Simulation summary

Crystal & Space group & Method & Remark & Result & measured \\
\hline
ClFrH$_{2}$ & Pmmn & r²SCAN+rVV10 shifted to the HSE06 gap & - & RI (long-wavelength limit) 1.61; electronic part of the relative permittivity (ε$_{el}$) 2.60; real part of the complex refractive index at 589 nm 1.63; optical birefringence (λ → ∞) 0.035; refractive-index anisotropy at 589 nm 0.037; Abbe number 47 & - \\
ZnZr$_{7}$ & P4/mmm & r²SCAN & - & Zr 4d orbital occupancy per atom 3.2; band center ε_4d − E$_{F}$ of occupied Zr states -1.40 eV; Zn 3d orbital occupancy per atom 9.9; band center ε_3d − E$_{F}$ of occupied Zn states -6.84 eV & - \\
SbSe$_{2}$ & C2/m & r²SCAN+rVV10 shifted to the HSE06 gap & - & RI (long-wavelength limit) 3.77; electronic part of the relative permittivity (ε$_{el}$) 14.2; real part of the complex refractive index at 589 nm 4.85; optical birefringence (λ → ∞) 0.795; refractive-index anisotropy at 589 nm 1.770; optical absorption edge at 1 μm⁻¹ (direct transitions only) 1.30 eV & - \\
O$_{8}$P$_{2}$SrTi & C2/c & r²SCAN & - & energy above the convex hull 0.0 meV per atom; cohesive energy E$_{c}$ 5.95 eV per atom; density ρ 3.47 g/cm3 & density = 3.492 g/cm³ (single crystal, 298 K, X-ray density, single-crystal X-ray diffraction) \\
Ge$_{2}$NaO$_{6}$Tm & C2/c & r²SCAN shifted to the HSE06 gap & 4f levels left out & optical absorption edge at 1 μm⁻¹ (direct transitions only) 5.68 eV; calculated blueshift of the absorption onset from the bandgap 0.25 eV; optical absorption edge at 10 μm⁻¹ (direct transitions only) 6.37 eV; α$_{dir}$(589 nm) 0.00 per μm; limiting efficiency of a 0.5-micrometre-thick solar cell based on the direct absorption spectrum 0.0 % & - \\
Fe3Ir4 & I4/mmm & r²SCAN & - & E$_{f}$ -0.04 eV per atom & - \\
CaMnRhSi$_{2}$ & I$\bar{4}$m2 & r²SCAN & - & E$_{f}$ -0.74 eV per atom & - \\
Ba$_{5}$O$_{15}$ScTi$_{4}$ & Cm & r²SCAN & - & electronic density of states at the Fermi level N(E$_{F}$) 0.28 per eV per atom & - \\